[HISS] an O vacancy near the interface of SiO2 on 4H-SiC(11-20), 3.9 Å into the amorphous SiO2 from interface 1, at a site bonded to 2 Si (remark: one site in one model; a metastable level in HSE06; not converged with the cell's size; the same calculation in HSE06 missed its lab check): Fermi level above the 4H-SiC VBM at which charge states +2 and +1 have equal formation energy = 0.94 eV